Formula	Case	Method	Remark	Bond length W-O [Å]	Shortest bond length W-Cl [Å]	Longest bond length W-Cl [Å]	Shortest bond length W-Rh (to the surface) [Å]	Longest bond length W-Rh (to the surface) [Å]	Height above the adsorbate-free surface's top heavy atom [Å]
clean (111) surface of rhodium	W atom (bonded to O and 4 Cl, and to 2 Rh of the surface) of intact adsorbed WOCl4, adsorbate coverage of 1.01 per nm²	r²SCAN+rVV10	partly dissociated, with a bond stretched by over 18%; at best metastable, as a reacted form is lower	1.74	2.32	2.89	2.45	2.75	2.2